Computed values

When S8Sn3Zr [R-3m] is calculated with WC, the me* is 0.52 m₀.
When As2O2Te [R3m] is calculated with DFT (PBE), the me* is 0.24 m₀.
We ran WC on LuScO3 [C2/m] (remark: doubtful) and found that its me* is 1.66 m₀.
We ran r²SCAN+D3(BJ) on AlGa5N6 [R3] (uniaxially strained by +0.5% along [0001]) and found that its me* is 0.21 m₀.
We ran DFT (PBEsol) on Na2O3Ti [C2/c] (uniaxially strained by -0.5% along [001]) (remark: doubtful) and found that its me* is 2.55 m₀.
When Cs2RbSe8Ta [I-42m] is calculated with DFT-LDA, the me* is 0.62 m₀.
We ran GLLB-SC on ordered Ge0.25Si0.75O2 [C2] ((001) plane strained biaxially by -0.5%) and found that its me* is 0.72 m₀.
We ran DFT (PBEsol) on InN4Sc2Y [R3m] ((0001) plane strained biaxially by -2.4%) and found that its me* is 0.37 m₀.
When CdMg6O8Zn [P4/mmm] (uniaxially strained by +1% along [001]) is calculated with DFT (PBE), the me* is 0.27 m₀.
When Ga4SSe2Te [R3m] ((0001) plane strained biaxially by +2.4%) is calculated with PBE+D3(BJ) (remark: doubtful: the gap is so narrow that the bands may be inverted), the me* is 0.09 m₀.
We ran mBJ on Ag2TaNbO6 [P4/m] and found that its me* is 0.56 m₀.
When Ag2Nb8O21 [C2/m] is calculated with DFT (PBEsol), the me* is 1.47 m₀.